Simulation summary

At the HSE06 level, Zr on Al's site in wurtzite AlN (P63mc) (charge -1, spin 1, about C3v symmetry, nucleus: Al with 4 N at 1.89 to 1.92 Å, 4.58 Å from the atom with the most spin) (remark: the isotropic part lacks core polarization) shows a ²⁷Al isotropic hyperfine coupling constant of -2.64 MHz and an axial part b of the aluminum-27 hyperfine interaction (A∥ = A_iso + 2b) of -0.19 MHz.